Computed values

Hf2SnS5Se, two-dimensional crystal by PBE => ionization energy 6.28 eV